Simulation summary

P-3m1 Sb2Te(0001) on P212121 BaSiO3(001) was studied in r²SCAN+rVV10 with HSE06 band edges (remark: this method failed a lab check: a barrier's change between two metals on one substrate), where its electron barrier equals 3.98 eV and its hole barrier equals 2.48 eV. Cu13Ag7 (space group P1) was studied in r2SCAN meta-GGA, where its work of adhesion to MgO(001) by r2SCAN equals 0.46 J/m² and its wetting ratio with MgO(001) by r2SCAN equals 0.18. Within r²SCAN+rVV10, the rhombohedral RbLuS2(10-14)/trigonal SiO2(10-10) interface is found to have a shortest distance across of 2.01 Å. Within r2SCAN meta-GGA, In2 O9 Sc4 (space group P-3c1) is found to have a bulk modulus of 185 GPa. Within r²SCAN+rVV10, the monoclinic V2O5(001)/rhombohedral Ba3Nb2O8(0001) interface is found to have a work of separation of 0.344 J/m², a shortest distance across of 2.88 Å and an interface dipole of 2.67 eV. an YSi/AlGaAs2(001) Schottky contact was studied in r2SCAN meta-GGA, where its interface energy equals -0.813 J/m². the bcc Li(100)/cubic Mo3Ga(100) interface, fit 3 was studied in r²SCAN+rVV10, where its work of separation equals 2.21 J/m², its shortest distance across equals 2.57 Å and its contact potential equals -1.68 eV. the bcc Na(111)/layered LiNbO2(0001) interface was studied in r²SCAN+rVV10 (remark: this method failed a lab check: work of separation), where its work of separation equals 0.783 J/m².